| crystal | symmetry | case | theory | energy of formation [eV per atom] | experiment |
|---|---|---|---|---|---|
| BaLaTc2O5N | P4/mmm, No. 123 | - | hybrid DFT (HSE06) | -2.1 | - |
| ZnTiSb2O6 | P1, No. 1 | - | r²SCAN+rVV10 | -2.0 | - |
| WSb2Se5 | P1, No. 1 | - | r²SCAN+rVV10 | -0.4 | - |
| Al2IrO5 | Cmcm, No. 63 | - | DFT (r2SCAN) | -2.2 | - |
| Li2AuF6 | P42/mnm | - | DFT (r2SCAN) | -2.0 | - |
| Bi2TaO5 | P2/c, No. 13 | - | r²SCAN+rVV10 | -2.1 | - |
| HgSc5Cr5F30 | I-4, No. 82 | - | r²SCAN+U | -3.5 | - |
| MoNiIrSi2 | P2_1/m, No. 11 | - | DFT (r2SCAN) | -0.6 | - |
| orthorhombic Ba2SiO4 | Pnma | - | DFT (r2SCAN) | -3.3 | formation enthalpy = -2287.8 kJ/mol (298 K) |
| Mg4SnO5 | I4/mmm, No. 139 | - | r²SCAN+rVV10 | -2.7 | - |
| Al6O8(O2) | P-1, No. 2 | - | DFT (r2SCAN) | -3.0 | - |
| SrCa3Ni2Ir2O12 | Pnn2 | - | DFT (r2SCAN) | -1.9 | - |
| In2HfGeTe6 | P-62m, No. 189 | - | r²SCAN+rVV10 | -0.2 | - |
| TlSnO3 | R-3 | - | r²SCAN+rVV10 | -1.3 | - |
| SmAu4Al6 | I4/mmm, No. 139 | - | DFT (r2SCAN) | -0.6 | - |
| CuMgMnPtSe4 | P3m1, No. 156 | - | r²SCAN+rVV10 | -0.7 | - |
| YAg3 | P4/mmm | no spin | DFT (r2SCAN) | -0.2 | - |
| MgAlSb | Cm, No. 8 | - | r²SCAN+rVV10 | -0.2 | - |
| BiGeRuO7 | C222_1, No. 20 | - | r²SCAN+rVV10 | -1.2 | - |
| CuAlSn2 | P-1, No. 2 | - | DFT (r2SCAN) | 0.0 | - |
| YAg3PdO4 | Cmce, No. 64 | - | DFT (r2SCAN) | -1.3 | - |
| Hf2Co3As | P6_3/mmc, No. 194 | - | DFT (r2SCAN) | -0.4 | - |
| Al2Mo4O9 | C2/m | - | r²SCAN+U | -2.4 | - |
| Cr2SnGe | Pmc2_1, No. 26 | - | DFT (r2SCAN) | 0.1 | - |
| AlHfBO5 | P4/nmm, No. 129 | - | DFT (r2SCAN) | -3.0 | - |
| V9InSn2 | P-3c1, No. 165 | - | DFT-PBEsol | 0.0 | - |
| In4As2S3 | P6_3/mmc, No. 194 | - | r²SCAN+rVV10 | -0.5 | - |
| MnPtO4 | I4_1md, No. 109 | - | DFT (r2SCAN) | -1.3 | - |
| Co2InAlO6 | C2, No. 5 | - | r²SCAN+U | -1.9 | - |
| LaCu3O2(CO3) | P-1, No. 2 | - | r²SCAN+rVV10 | -1.7 | - |
| MnFe4IrGa2 | Pmm2 | - | DFT (r2SCAN) | -0.2 | - |
| MoAgSi2 | P4/nmm, No. 129 | - | DFT (r2SCAN) | -0.3 | - |